Computed values

| Compound | Case | Theory | Remark | Adsorption energy (negative if bound) [eV] |
|---|---|---|---|---|
| aniline adsorbed on amorphous SiO2 with 4.1 OH per nm² | coverage 0.69 per nm², intact | RPA+rSE@PBEsol//r2SCAN+rVV10 | the same calculation in CCSD(T)-corrected RPA+rSE missed its lab check; one small patch, and a learned potential made the glass; the surface is metastable, as it has a lower form | -1.03 |